Simulation summary

r2SCAN+rVV10 gives UIn2SrCl8 [Pmmm, No. 47] a magnetisation μ_0M of 0.068 T.

r2SCAN+rVV10 predicts that Am2Br5 [P21/m, No. 11] has a magnetisation μ_0M of 0.69 T and a P(E_F) of 100 %.

r2SCAN+U predicts that TiMg30CaO32 [P4/mmm, No. 123] has a magnetisation μ_0M of 0.038 T.

r2SCAN gives Ni14GeSi [P4/mmm, No. 123] a magnetisation μ_0M of 0.52 T and a P(E_F) of -76 %.

r2SCAN gives Pt6Ni5Co [Immm, No. 71] a magnetisation μ_0M of 0.66 T and a P(E_F) of -63 %.

r2SCAN gives NpSrCs2O6 [Fm-3m, No. 225] a magnetisation μ_0M of 0.063 T and a P(E_F) of -100 %.

r2SCAN predicts that Sc5IrPt4 [P4/mmm] has a magnetisation μ_0M of 0.007 T and a P(E_F) of 5 %.

r2SCAN+U+rVV10 predicts that CrTl3Na3Br8 [C2/m, No. 12] has a magnetisation μ_0M of 0.099 T.